First-principles data

## dissociation of adsorbed AlF2I into AlF2* and I* on Al-terminated NiAl(100)
harmonic transition-state theory on rev-vdW-DF2 results
remark: this method missed its lab check on barriers
log10 of the forward rate constant in s⁻¹ (200 °C): 11.3
log10 of the forward rate constant in s⁻¹ (300 °C): 11.6
log10 of the forward rate constant in s⁻¹ (400 °C): 11.8
log10 of the backward rate constant in s⁻¹ (300 °C, per site at unit coverages): 10.3
log10 of the reaction probability per collision from the gas (300 °C): 0.0

## the reaction HCOOH* → CHOH* + O* on Rh(211) precovered with 2.8 CH2CHCH2 per nm², 1.07 nm² cell
harmonic transition-state theory on rev-vdW-DF2 results
remark: this method missed its lab check on clean surfaces' barriers; the barrier may be too high, as the path starts above the reactants' lowest state; the layer rearranges into a higher form than its reference, and a lower one may exist
log10 of the forward rate constant in s⁻¹ (200 °C): 0.4
log10 of the forward rate constant in s⁻¹ (300 °C): 2.5
log10 of the forward rate constant in s⁻¹ (400 °C): 3.9
log10 of the reaction probability per collision from the gas (300 °C, if the layer doesn't block it): -9.0

## reaction CHCHCCC* → CHCHC* + C2* on Al/Cu-terminated η2-CuAl(001) (axes b < c < a)
harmonic transition-state theory on r²SCAN+rVV10//rev-vdW-DF2 results
remark: the same calculation in rev-vdW-DF2 missed its lab check on barriers; the surface itself rearranges
log10 of the forward rate constant in s⁻¹ (200 °C): -3.0
log10 of the forward rate constant in s⁻¹ (300 °C): -0.2
log10 of the forward rate constant in s⁻¹ (400 °C): 1.8
log10 of the backward rate constant in s⁻¹ (300 °C, per site at unit coverages): 6.7

## reaction ZrCpCl2* + AlH3Cl* → ZrHCpCl2* + AlH2Cl* on Al-terminated D023-ZrAl3(110)
harmonic transition-state theory on rev-vdW-DF2 results
remark: this method missed its lab check on barriers
log10 of the forward rate constant in s⁻¹ (200 °C, per site at unit coverages): 3.0
log10 of the forward rate constant in s⁻¹ (300 °C, per site at unit coverages): 4.8
log10 of the forward rate constant in s⁻¹ (400 °C, per site at unit coverages): 6.1
log10 of the backward rate constant in s⁻¹ (300 °C, per site at unit coverages): 0.8

## reaction Al(iPr-amd)(C2H5)* → Al(iPr-amd)* + C2H5* on Al-terminated Ni2Al3(10-11), iPr-amd: N,N'-diisopropylacetamidinate
harmonic transition-state theory on RPBE//rev-vdW-DF2 results
remark: the barrier may be far too high, as the top wasn't joined to the reactant; no saddle, as the path falls straight to the products
log10 of the forward rate constant in s⁻¹ (200 °C): 11.9
log10 of the forward rate constant in s⁻¹ (300 °C): 12.4
log10 of the forward rate constant in s⁻¹ (400 °C): 12.7
log10 of the backward rate constant in s⁻¹ (300 °C, per site at unit coverages): 13.1

## reaction MoCp(CO)2(NO)* + O* → Mo(cyclo[CCHCHCHCH])(CO)2(NO)* + OH* on Mo(111)
harmonic transition-state theory on RPBE//rev-vdW-DF2 results
remark: an adsorbate's ring lies on the surface, and has nearly left its metal; further bonds break past the saddle
log10 of the forward rate constant in s⁻¹ (200 °C, per site at unit coverages): 3.6
log10 of the forward rate constant in s⁻¹ (300 °C, per site at unit coverages): 5.2
log10 of the forward rate constant in s⁻¹ (400 °C, per site at unit coverages): 6.4

## elementary step Si3H8* → SiH3SiH2SiH2* + H* on CoSi2(111) (Si termination) with N,N'-diisopropylacetamidinate pre-adsorbed at 1.3 per nm², 1.49 nm² cell, iPr-amd: N,N'-diisopropylacetamidinate
harmonic transition-state theory on rev-vdW-DF2 results
remark: this method missed its lab check on clean surfaces' barriers
log10 of the forward rate constant in s⁻¹ (200 °C): 6.3
log10 of the forward rate constant in s⁻¹ (300 °C): 7.3
log10 of the forward rate constant in s⁻¹ (400 °C): 7.9
log10 of the backward rate constant in s⁻¹ (300 °C, per site at unit coverages): 0.7
log10 of the reaction probability per collision from the gas (300 °C, if the layer doesn't block it): -6.1

## dissociation of adsorbed CCF3 into adsorbed CCF2 and F on Ir(100)
harmonic transition-state theory on r²SCAN+rVV10//rev-vdW-DF2 results
remark: the same calculation in rev-vdW-DF2 missed its lab check on barriers
log10 of the forward rate constant in s⁻¹ (200 °C): 1.4
log10 of the forward rate constant in s⁻¹ (300 °C): 3.4
log10 of the forward rate constant in s⁻¹ (400 °C): 4.9
log10 of the backward rate constant in s⁻¹ (300 °C, per site at unit coverages): 5.0

## RuCl4(ads) → RuCl3(ads) + Cl(ads) on RuAl(100) (Al termination, H precoverage 16.7 nm⁻²), 1.07 nm² surface supercell
harmonic transition-state theory on r²SCAN+rVV10//rev-vdW-DF2 results
remark: the same calculation in rev-vdW-DF2 missed its lab check on clean surfaces' barriers; the layer rearranges into a higher form than its reference, and a lower one may exist; it may split as it lands; may be too fast, as any rise to the separated fragments isn't counted; may be bound too weakly, as this method favours another spin
log10 of the forward rate constant in s⁻¹ (200 °C): 2.9
log10 of the forward rate constant in s⁻¹ (300 °C): 4.7
log10 of the forward rate constant in s⁻¹ (400 °C): 5.9

## the reaction MoH2(NH3)Cp2* → MoH2Cp2* + NH3* on Mo/N-terminated β-Mo2N(001)
harmonic transition-state theory on RPBE//rev-vdW-DF2 results
remark: an adsorbate's ring lies on the surface, and has nearly left its metal; the barrier may be far too high, as the path may not begin at the reactant's lowest pose
log10 of the forward rate constant in s⁻¹ (200 °C): 5.4
log10 of the forward rate constant in s⁻¹ (300 °C): 6.8
log10 of the forward rate constant in s⁻¹ (400 °C): 7.8

## dissociation of adsorbed Ru(dmbd)(CO)3 into adsorbed Ru(CH3C(CH)C(CH2)CH3)(CO)3 and adsorbed H on Ru(0001) carrying 7.5 preadsorbed NH per nm², 1.59 nm² cell, dmbd: 2,3-dimethylbutadiene
harmonic transition-state theory on rev-vdW-DF2 results
remark: this method missed its lab check on clean surfaces' barriers; a ligand is bound by another atom than usual; the layer has a lower arrangement that the search missed; may be too fast, as any rise to the separated fragments isn't counted
log10 of the forward rate constant in s⁻¹ (200 °C): 4.3
log10 of the forward rate constant in s⁻¹ (300 °C): 6.0
log10 of the forward rate constant in s⁻¹ (400 °C): 7.2

## SiH2Cl2* → SiH2Cl* + Cl* on the Ni-terminated (100) surface of δ-Ni2Si (b < a < c setting) with 2.9 PF3/nm² preadsorbed, 1.05 nm² surface supercell
harmonic transition-state theory on rev-vdW-DF2 results
remark: this method missed its lab check on clean surfaces' barriers; the layer rearranges into a higher form than its reference, and a lower one may exist; it may split as it lands; the barrier may be too low, as DFT didn't follow the whole path
log10 of the forward rate constant in s⁻¹ (200 °C): 6.9
log10 of the forward rate constant in s⁻¹ (300 °C): 7.9
log10 of the forward rate constant in s⁻¹ (400 °C): 8.7

## surface reaction CH2C(O)CCHCHC* + O* ⟶ CHC(O)CCHCHC* + OH* on the Pt(111) slab
harmonic transition-state theory on RPBE//rev-vdW-DF2 results
log10 of the forward rate constant in s⁻¹ (200 °C, per site at unit coverages): 2.6
log10 of the forward rate constant in s⁻¹ (300 °C, per site at unit coverages): 4.4
log10 of the forward rate constant in s⁻¹ (400 °C, per site at unit coverages): 5.7
log10 of the backward rate constant in s⁻¹ (300 °C, per site at unit coverages): 2.4

## the reaction CH3OH* → CH3O* + H* on Al/Cu-terminated θ-CuAl2(101)
harmonic transition-state theory on r²SCAN+rVV10//rev-vdW-DF2 results
remark: the same calculation in rev-vdW-DF2 missed its lab check on barriers
log10 of the forward rate constant in s⁻¹ (200 °C): 9.4
log10 of the forward rate constant in s⁻¹ (300 °C): 10.0
log10 of the forward rate constant in s⁻¹ (400 °C): 10.4
log10 of the backward rate constant in s⁻¹ (300 °C, per site at unit coverages): 0.9
log10 of the reaction probability per collision from the gas (300 °C): -0.1

## the reaction Ta((CH3)3CN)(N(CH3)2)N* + H* → Ta((CH3)3CN)N* + HN(CH3)2* on N-terminated ε-TaN(10-11)
harmonic transition-state theory on RPBE//rev-vdW-DF2 results
remark: the saddle is only one stage's, and another may be higher; DFT didn't follow the whole path
log10 of the forward rate constant in s⁻¹ (200 °C, per site at unit coverages): -7.4
log10 of the forward rate constant in s⁻¹ (300 °C, per site at unit coverages): -3.6
log10 of the forward rate constant in s⁻¹ (400 °C, per site at unit coverages): -1.0
log10 of the backward rate constant in s⁻¹ (300 °C, per site at unit coverages): 4.2

## reaction HfNI* + H* → HfN* + HI* on Hf/N-terminated HfN(100)
harmonic transition-state theory on rev-vdW-DF2 results
remark: this method missed its lab check on barriers; freeing the products takes more than this barrier; the path's real top is probably higher; only an estimate, as no saddle converged; a reactant or product has no intact minimum
log10 of the forward rate constant in s⁻¹ (200 °C, per site at unit coverages): -14.5
log10 of the forward rate constant in s⁻¹ (300 °C, per site at unit coverages): -9.8
log10 of the forward rate constant in s⁻¹ (400 °C, per site at unit coverages): -6.5